| Crystal | Case | Method | Remark | Out-of-plane polar cation-anion offset in cation plane 13 [Å] | Out-of-plane polar cation-anion offset in cation plane 14 [Å] | Out-of-plane polar cation-anion offset in cation plane 15 [Å] | Out-of-plane polar cation-anion offset in cation plane 16 [Å] |
|---|---|---|---|---|---|---|---|
| FE PbZr₀.₅Ti₀.₅O₃ (tetragonal, P4mm, (001) orientation) between the Ni-terminated faces of two NiAl(001) electrodes shorted together | 16 cation planes thick, ending in (Zr,Ti)O2 below and PbO above, ordered alloy, CsCl-type NiAl strained to fit the film, abrupt single-domain model, polarized toward the top interface, planes counted from the interface that the polarization points away from | r2SCAN+rVV10 | not checked against measurements | 0.34 | 0.43 | 0.36 | 0.31 |